With DFT (r2SCAN), we obtain for Rh on the Hf site in monoclinic hafnium dioxide (P2_1/c) (N↑ − N↓ equivalent to 0 μB at q = -3 and 1 μB at q = -4, higher-lying local minimum at q = -3) (remark: a lower electronic state was found; one charge is never the lowest (negative U); the host also self-traps holes; such barriers missed their lab check, and real ones can be far lower) a classical hole trapping barrier from configuration-coordinate potential energy curves, defect charge -4 before capture of 2.27 eV and a Marcus barrier for hole capture in charge state -4 of 1.23 eV.